Calculated properties

GaTiTaO6 (No. 102) (at 7.5 GPa) was studied in GLLB-SC, where its effective mass of electrons equals 1.20 m_e.
Cd3MgSn2O8 (Pm) (+2% biaxial strain in the (100) plane, other dimensions held) was studied in PW91, where its effective mass of electrons equals 0.16 m_e.
Hf3ZrO8 (No. 115) (+3% biaxial strain in the (110) plane, other dimensions held) was studied in PBE, where its effective mass of electrons equals 1.08 m_e.
Zn4SSe2Te (No. 156) (+2.4% biaxial strain in the (0001) plane, other dimensions held) was studied in GLLB-SC, where its effective mass of electrons equals 0.13 m_e.
Within PBE, GaAl5As6 (Pmm2) (+1.5% biaxial strain in the (001) plane) is found to have an effective mass of electrons of 0.09 m_e.
Within PW91, cobalt sulfoantimonide (No. 198) is found to have an effective mass of electrons of 6.51 m_e.
In experiments on unstrained BaTiO3 (P4mm), the electron mass is 6.5 m_e. Within PBEsol, rhombohedral barium metatitanate (+1.6% biaxial strain in the (10-10) plane) is found to have an effective mass of electrons of 1.05 m_e.
An atomically thin sheet of In3GaTe4 (+3% biaxial strain in its plane) was studied in BLYP, where its effective mass of electrons equals 0.14 m_e.
Experimentally, SrTiO3 (Pm-3m) has an electron mass of 1.3 m_e (density-of-states, degenerate n-type, Schottky barrier tunnelling). Within PBEsol, cubic strontium titanium trioxide (No. 221) (-3% uniaxial strain along [111]) is found to have an effective mass of electrons of 0.52 m_e.
ZnCd2WN4 (No. 7) (+1.5% biaxial strain in the (001) plane) was studied in PBE, where its effective mass of electrons equals 0.75 m_e.
Within r2SCAN+rVV10, delafossite AuAlO2 (No. 166) is found to have an effective mass of electrons of 0.57 m_e.
titanium orthosilicate (No. 109) (-0.75% biaxial strain in the (100) plane) was studied in GLLB-SC (remark: doubtful), where its effective mass of electrons equals 2.87 m_e.
Ba2As2O5 (P21/c) was studied in MS2, where its effective mass of electrons equals 1.06 m_e.
nickel phosphorus triselenide (No. 146) (-0.75% biaxial strain in the (0001) plane) was studied in rev-vdW-DF2 (remark: doubtful: the gap is so narrow that the bands may be inverted), where its effective mass of electrons equals 0.56 m_e.
An atomically thin sheet of SrBi2O4 (-0.75% biaxial strain in its plane) was studied in PBE, where its effective mass of electrons equals 0.81 m_e.
Ga5PAs4 (No. 160) (-1% biaxial strain in the (0001) plane) was studied in r2SCAN+D3(BJ), where its effective mass of electrons equals 0.06 m_e.
InNbC2 (P63mc) (-4.5% biaxial strain in the (0001) plane, other dimensions held) was studied in PBEsol, where its effective mass of electrons equals 0.34 m_e.
Pb2MgSSe2 (Immm) was studied in PBEsol, where its effective mass of electrons equals 0.20 m_e.
MgCdW2O8 (P2) (+3.6% uniaxial strain along [001]) was studied in MS2, where its effective mass of electrons equals 3.00 m_e.
Within rev-vdW-DF2, SnGe3Se4 (Pm) is found to have an effective mass of electrons of 0.23 m_e.
lead niobate (No. 146) (+1.5% biaxial strain in the (0001) plane) was studied in RPBE (remark: doubtful), where its effective mass of electrons equals 4.25 m_e.
Within PBE, Y3LuSi6N8O6 (No. 8) is found to have an effective mass of electrons of 0.63 m_e.
NaLiNb2O6 (No. 146) (+1.5% biaxial strain in the (11-20) plane) was studied in PBEsol, where its effective mass of electrons equals 1.08 m_e.
SnSiO4 (No. 216) was studied in LDA+U, where its effective mass of electrons equals 0.48 m_e.
GaAlO3 (No. 8) (+1.5% uniaxial strain along [001]) was studied in PBEsol, where its effective mass of electrons equals 0.31 m_e.
InAlO3 (R32) was studied in PBEsol, where its effective mass of electrons equals 0.26 m_e.
Within PBEsol, cubic double perovskite strontium zinc tungstate (at 2 GPa) is found to have an effective mass of electrons of 1.54 m_e.
Al2TeSe (No. 160) was studied in LDA (remark: doubtful), where its effective mass of electrons equals 0.39 m_e.
Na2ThN2 (No. 147) (at 6 GPa) was studied in r2SCAN, where its effective mass of electrons equals 0.97 m_e.
SnZnO2 (No. 99) was studied in LDA (remark: doubtful), where its effective mass of electrons equals 0.34 m_e.
Within optB88-vdW, In3Al4P5As2 (No. 8) (+3.6% shear strain between [001] and [010]) is found to have an effective mass of electrons of 0.11 m_e.
Within LDA, WMoTe4 (No. 187) is found to have an effective mass of electrons of 0.46 m_e.